Simulation summary

reaction RuO4* → RuO3* + O* on Ru/Si-terminated CsCl-type RuSi(110) by r2SCAN+rVV10//rev-vdW-DF2 (remark: the same calculation in rev-vdW-DF2 missed its lab check; the surface itself rearranges; a reactant or product has no intact minimum) -> ETS − EIS, with the adsorbed reactant as initial state 0.90 eV, transition-state energy referenced to the vapour-phase reactant -4.54 eV
gas-phase abstraction Ru(EtCp)(dmpd) + CH3 → Ru(CH3C(CH2)CHC(CH2)CH2)(EtCp) + CH4, dmpd: 2,4-dimethylpentadienyl by r2SCAN-D4//ωB97X-D3(BJ) (remark: the same calculation in ωB97M-V missed its lab check on activation energies) -> enthalpy of the doublet transition state relative to the separated reactants at 298 K 25.5 kJ mol⁻¹
Cu2O(100) with bridging OH at an areal density of 5.6/nm², standing in for copper's native oxide, reaction [C4H9O3P]H* + Ru(EtCp)2 → [C4H9O3P]Ru(EtCp)* + EtCpH (Ru(EtCp)2 = bis(ethylcyclopentadienyl)ruthenium) at a full inhibitor layer of butylphosphonic acid (bound by BuPO3H2 + OH* → PC4H10O3* + H2O; 5.6 per nm²), less one molecule per cell,, in-plane cell area 1.43 nm² by HSE06-D3(BJ)//r2SCAN+rVV10 (remark: not checked against measurements; from a constrained structure, not a true saddle; the reference layer relaxed to a lower form) -> ETS − E(separated reactants) 4.80 eV, reaction barrier from the adsorbed state 5.51 eV
Al(OiPr)3 adsorbed on α-cristobalite SiO2(101) with 4.9 single silanols per nm², molecularly adsorbed at 0.61 per nm² by r2SCAN+rVV10 (remark: this method missed its lab check; counts from the monomer, though the vapour can be largely dimers) -> ΔE_ads (negative means binding) -2.15 eV
MoOBr4 on Si-terminated hexagonal MoSi2(10-11) by rev-vdW-DF2 (remark: the surface itself rearranges) -> Mo-O bond length of the adsorbed species 2.19 angstrom
reaction Ni(CH3CH(CH2)NCHCHNCH(CH3)CH3)(iPr-dad)* → Ni(iPr-dad)* + CH3CH(CH2)NCHCHNCH(CH3)CH3* on Ni-terminated δ-Ni2Si(100) (axes b < a < c), iPr-dad: 1,4-diisopropyl-1,4-diazabutadiene by rev-vdW-DF2 (remark: this method puts whole depositions too far uphill) -> reaction energy for separately adsorbed reactants and products -0.70 eV
fcc copper(111) electrodes sandwiching roughly 10 Å of melt-quenched Ta3SiN2, minimum-energy sample among 3 small ones, layers listed bottom up, close-packed directions aligned, leads in twin orientation by r2SCAN (remark: a learned potential made the glass) -> mean Bader charge of the interlayer's N atoms -1.71 e, mean Bader charge of the interlayer's Ta atoms 1.42 e, mean Bader charge of the interlayer's Si atoms -0.49 e
zinc-blende SiGe, C(i), an ordered alloy, charge -1, spin 1/2, about Cs symmetry, nucleus: Ge with 4 Si at 2.42 to 2.51 Å, 3.45 Å from the atom with the most spin by HSE06 -> spin-up minus spin-down electron count in the atom's Voronoi cell 0.033 electrons, s-projected spin magnetization within the atom's PAW sphere 0.009 electrons, p-projected spin magnetization within the atom's PAW sphere -0.004 electrons, d-projected spin magnetization within the atom's PAW sphere 0.005 electrons